DFT results

Compound	Space group	Method	ρ [g/cm³]	Formation energy with respect to competing phases [meV per atom]
Mg3Ni3Fe2O9	P31m	r2SCAN+U	5.07	60